PBE0-D3(BJ)//ωB97X-D3(BJ) run on electron-attachment-induced cleavage of vapor-phase IrO3 into neutral IrO2 and the atomic oxygen anion (remark: not checked against measurements) finished: thermochemical threshold Eth(0 K) = 3.02 eV
B2GP-PLYP-D3(BJ)//ωB97X-D3(BJ) run on the gas-phase dissociative electron attachment e⁻ + MoI3 → MoI2⁻ + I (remark: not checked against measurements) finished: thermochemical threshold Eth(0 K) = -0.01 eV
PBE0-D3(BJ)//ωB97X-D3(BJ) run on gas-phase dissociative ionization e⁻ + InMe(SMe) → InMe⁺ + SMe + 2 e⁻ (remark: not checked against measurements) finished: thermochemical threshold Eth(0 K) = 8.91 eV
ωB97M-V//ωB97X-D3(BJ) run on electron-attachment-induced cleavage of vapor-phase CCl2BrI into neutral CCl2I and the atomic bromine anion (remark: not checked against measurements) finished: thermochemical threshold Eth(0 K) = -1.06 eV
CCSD(T)//ωB97X-D3(BJ) run on Br atom elimination from CFBr2 upon gas-phase electron capture to leave the CFBr⁻ anion (remark: not checked against measurements) finished: thermochemical threshold Eth(0 K) = 0.56 eV
PBE0-D3(BJ)//ωB97X-D3(BJ) run on Br atom elimination from WBr6 upon gas-phase electron capture to leave the WBr5⁻ anion (remark: not checked against measurements) finished: thermochemical threshold Eth(0 K) = -1.95 eV
B2GP-PLYP-D3(BJ)//ωB97X-D3(BJ) run on gas-phase dissociative ionization e⁻ + tBu → Me2C=CH2⁺ + H + 2 e⁻, parent molecule: tert-butyl radical (remark: not checked against measurements) finished: thermochemical threshold Eth(0 K) = 10.46 eV
PBE0-D3(BJ)//ωB97X-D3(BJ) run on gas-phase dissociative electron attachment e⁻ + Si(O)MeF → SiOF + CH3⁻ (remark: not checked against measurements) finished: thermochemical threshold Eth(0 K) = 3.76 eV
B2GP-PLYP-D3(BJ)//ωB97X-D3(BJ) run on gas-phase dissociative ionization e⁻ + Si(OMe)(OEt) → Si(OMe) + OEt⁺ (rearranged) + 2 e⁻ (remark: not checked against measurements) finished: thermochemical threshold Eth(0 K) = 11.04 eV
r2SCAN-D4//ωB97X-D3(BJ) run on gas-phase electron-impact dissociative ionization e + MoSF4 → MoF4⁺ + S + 2e (remark: not checked against measurements) finished: thermochemical threshold Eth(0 K) = 13.44 eV
B2GP-PLYP-D3(BJ)//ωB97X-D3(BJ) run on gas-phase DEA channel CHF2CF2CHF2 + e⁻ → CHF2CF2CHF⁻ (as loosely bound fragments) + F, parent molecule: 1,1,2,2,3,3-hexafluoropropane (remark: not checked against measurements) finished: thermochemical threshold Eth(0 K) = 2.31 eV
r2SCAN-D4//ωB97X-D3(BJ) run on gas-phase Ge(NH2)3⁺ production via e⁻ + Ge(NH2)4 → Ge(NH2)3⁺ + NH2 + 2e⁻ (remark: not checked against measurements) finished: thermochemical threshold Eth(0 K) = 9.66 eV
PBE0-D3(BJ)//ωB97X-D3(BJ) run on the gas-phase dissociative electron attachment e⁻ + MoCl2Br → MoClBr + Cl⁻ (remark: not checked against measurements) finished: thermochemical threshold Eth(0 K) = 0.41 eV
CCSD(T)//ωB97X-D3(BJ) run on electron-impact ion-pair formation from gas-phase Al(GeH3)Cl2 producing AlCl2⁻ and GeH3⁺ (remark: not checked against measurements) finished: thermochemical threshold Eth(0 K) = 8.61 eV
ωB97M-V//ωB97X-D3(BJ) run on electron-impact fragmentation of PCl2Br gas into the cation PCl2⁺ and the atomic anion Br⁻ (remark: not checked against measurements) finished: thermochemical threshold Eth(0 K) = 7.84 eV
PBE0-D3(BJ)//ωB97X-D3(BJ) run on the gas-phase dissociative electron attachment e⁻ + MoO2Cl → MoOCl + O⁻ (remark: not checked against measurements) finished: thermochemical threshold Eth(0 K) = 4.65 eV
CCSD(T)//ωB97X-D3(BJ) run on the gas-phase dissociative ionization e⁻ + VCl3I → VCl3 + I⁺ + 2 e⁻ (remark: not checked against measurements; some of this molecule's thresholds have a large triples correction; includes a large, rough spin-orbit shift) finished: thermochemical threshold Eth(0 K) = 12.11 eV
ωB97M-V//ωB97X-D3(BJ) run on gas-phase dissociative ionization e⁻ + InMe2(PH3) → InMe(PH3) + CH3⁺ + 2 e⁻ (remark: not checked against measurements) finished: thermochemical threshold Eth(0 K) = 10.93 eV
B2GP-PLYP-D3(BJ)//ωB97X-D3(BJ) run on the gas-phase dissociative electron attachment e⁻ + AlMe3(PMe3) → AlMe3⁻ + PMe3 (remark: not checked against measurements) finished: thermochemical threshold Eth(0 K) = 1.08 eV
r2SCAN-D4//ωB97X-D3(BJ) run on gas-phase dissociative ionization e⁻ + Ni(dmap) → Ni⁺ + dmap + 2 e⁻, dmap: 1-dimethylamino-2-propoxo (remark: not checked against measurements; the double hybrid and the other functionals disagree) finished: thermochemical threshold Eth(0 K) = 11.83 eV
B2GP-PLYP-D3(BJ)//ωB97X-D3(BJ) run on the gas-phase dissociative ionization e⁻ + GaMe3(NHMe2) → GaMe2(NHMe2) + CH3⁺ + 2 e⁻ (remark: not checked against measurements) finished: thermochemical threshold Eth(0 K) = 13.10 eV
r2SCAN-D4//ωB97X-D3(BJ) run on reaction BrCl(g) + e⁻ → Br⁺(g) + Cl⁻(g) + e⁻ (remark: not checked against measurements) finished: thermochemical threshold Eth(0 K) = 10.48 eV
r2SCAN-D4//ωB97X-D3(BJ) run on reaction TaCl(g) + e⁻ → Ta⁺(g) + Cl⁻(g) + e⁻ (remark: not checked against measurements; includes a large, rough spin-orbit shift; a ground state's spin is unsure; an atom's spin-orbit lowering may be too small) finished: thermochemical threshold Eth(0 K) = 8.12 eV
CCSD(T)//ωB97X-D3(BJ) run on polar dissociation of an isolated CF3CH=CHCF3 molecule to CF3CHCCF3⁺ and H⁻ by electron impact, parent molecule: (E)-1,1,1,4,4,4-hexafluoro-2-butene (remark: not checked against measurements) finished: thermochemical threshold Eth(0 K) = 14.05 eV
B2GP-PLYP-D3(BJ)//ωB97X-D3(BJ) run on the gas-phase dissociative electron attachment e⁻ + GeHF2Cl → GeHFCl⁻ + F (remark: not checked against measurements) finished: thermochemical threshold Eth(0 K) = 2.59 eV
r2SCAN-D4//ωB97X-D3(BJ) run on gas-phase EI fragmentation pathway CF3OO + e⁻ → CF3O + O⁺ + 2e⁻, parent molecule: trifluoromethylperoxyl radical (remark: not checked against measurements) finished: thermochemical threshold Eth(0 K) = 16.37 eV
B2GP-PLYP-D3(BJ)//ωB97X-D3(BJ) run on gas-phase EI fragmentation pathway IrCl(PF3)2 + e⁻ → Ir(PF3)2 + Cl⁺ + 2e⁻ (remark: not checked against measurements) finished: thermochemical threshold Eth(0 K) = 17.38 eV
CCSD(T)//ωB97X-D3(BJ) run on the gas-phase dissociative ionization e⁻ + Si(OH) → Si⁺ + OH + 2 e⁻ (remark: not checked against measurements) finished: thermochemical threshold Eth(0 K) = 13.14 eV
ωB97M-V//ωB97X-D3(BJ) run on gas-phase dissociative ionization e⁻ + RuCpCl(CO) → RuCpCl⁺ + CO + 2 e⁻ (remark: not checked against measurements) finished: thermochemical threshold Eth(0 K) = 9.13 eV
PBE0-D3(BJ)//ωB97X-D3(BJ) run on gas-phase electron-impact dissociative ionization e + SO2Cl → SOCl⁺ + O + 2e (remark: not checked against measurements) finished: thermochemical threshold Eth(0 K) = 13.28 eV
CCSD(T)//ωB97X-D3(BJ) run on Lu⁺ + I + 2e⁻ channel of gas-phase LuI electron ionization (remark: not checked against measurements; includes a large, rough spin-orbit shift) finished: thermochemical threshold Eth(0 K) = 9.21 eV
B2GP-PLYP-D3(BJ)//ωB97X-D3(BJ) run on the gas-phase dissociative ionization e⁻ + nPrNH2 → CH3CH2CH2NH + H⁺ + 2 e⁻, parent molecule: propylamine (remark: this method's mean absolute error is over its lab check's limit) finished: thermochemical threshold Eth(0 K) = 17.68 eV